Computed values

LC-ωPBE-D3(BJ)/SMD//B3LYP-D4 gives the aqueous oxidation of the Ge-Ge bond of GeH2(GeH3)-GeH3 (a cluster model of germanium) by peracetic acid (3 further explicit waters, etchant at 1 mol/L, one-step oxidation) (remark: this method missed its lab check) a Gibbs energy barrier ΔG‡ from separated reactants, Ge-Ge and O-O rupture with 2 Ge-O bonds formed and H transfer, 25 °C of 172.4 kJ mol⁻¹. PBE0-D3(BJ)/SMD//B3LYP-D4 predicts that the cleavage of the Ge–H bond in the SiGe cluster model GeH2(SiH3)-H by aqueous F⁻ (direct reaction in 1 M etchant without forming an adduct, 3 extra explicit solvent waters) (remark: this method missed its lab check) has a Gibbs energy of the transition state relative to the separated reactants (Ge-F forms, Ge-O forms, Ge-H breaks and H transfer, 25 °C) of 161.8 kJ/mol. ωB97M-V/C-PCM//B3LYP-D4 predicts that the aqueous oxidation of the Ge-Ge bond of GeH(GeH3)2-GeH3 (a cluster model of germanium) by H2O2 (3 further explicit waters, etchant at 1 mol/L, one-step oxidation) (remark: this method missed its lab check) has a Gibbs energy barrier ΔG‡ from separated reactants, Ge-Ge and O-O rupture with 2 Ge-O bonds formed, 25 °C of 177.6 kJ mol⁻¹. LC-ωPBE-D3(BJ)/SMD//B3LYP-D4 predicts that H3O⁺-mediated Ta–O bond hydrolysis in TaO(OH)2–OTaO(OH)2 (Ta2O5 cluster model) in aqueous solution (2 extra explicit H2O, [etchant] = 1 M, hydrolysis pathway) (remark: this method missed its lab check; no saddle was found, so a constrained structure stands in for it; includes the metal's uptake of water; the metal may hold too few waters; forms with a further bridge, which can be much lower, were left out) has a ΔG‡ (Ta–O cleavage, 25 °C, vs. separated reactants) of -30.2 kJ mol⁻¹. ωB97M-V/SMD//B3LYP-D4 predicts that hydrolytic cleavage of the zirconium–oxygen bond of the ZrO2 model compound Zr(OH)3-OZr(OH)3 facilitated by aqueous NH3 (3 extra explicit H2O, [etchant] = 1 M, hydrolysis pathway) (remark: this method missed its lab check; in ωB97M-V/SMD it lies below a neighboring minimum, so is no barrier from that side; includes the metal's uptake of water; the metal may hold too few waters; forms with a further bridge, which can be much lower, were left out) has a ΔG‡ (Zr–O cleavage, 25 °C, vs. separated reactants) of -49.3 kJ mol⁻¹. LC-ωPBE-D3(BJ)/SMD//B3LYP-D4 predicts that HF-assisted H2O2 oxidation of the Si–H bond in Si(SiH3)3-H in water (Si cluster model) (one-step oxidation mechanism, with 3 additional explicit waters, etchant as a preformed complex at 1 M) (remark: this method missed its lab check) has a relative Gibbs free energy of the TS (separated reactants = 0, 25 °C, forms Si-O and H-O, breaks Si-H and O-O, transfers 4 H) of 164.2 kJ mol⁻¹. ωB97M-V/C-PCM//B3LYP-D4 predicts that Ge–Ge bond scission in the Ge model cluster GeH2(GeH3)–GeH3 by F⁻(aq) (no added explicit waters, c(etchant) = 1 mol dm⁻³, adduct-free direct pathway) (remark: this method missed its lab check; no saddle was found, so a constrained structure stands in for it; with so few waters the separated reactants lie too high, so the etchant seems too reactive) has a Gibbs energy of the transition state relative to the separated reactants (Ge-F forms and Ge-Ge breaks, 25 °C) of 61.6 kJ/mol.